Computed values

Q: What does r²SCAN+rVV10 give for the Au interstitial (Au$_{\mathrm{i}}$) in 2H-MoS$_2$ [P6$_3$/mmc, hexagonal]?
A: The Bader charge of the Au atom (defect charge +1) is 0.27 e.